Simulation summary

1. sinoite (disilicon dinitride oxide), interstitial Au (Au_i), in the lowest form on its migration path: DFT (PBEsol) (remark: a rival form or path lies close; not checked against measurements) charge-state -1 relaxation volume, Fermi level pinned to the valence band edge 14.7 Å³, relaxation volume in charge state -1 with the Fermi level at the conduction band minimum 4.3 Å³
2. α-alumina, Os on the Al site (Os_Al), in its lowest form at each charge: hybrid DFT (HSE06) (remark: not checked against measurements) defect relaxation volume for q = 0 7.5 Å³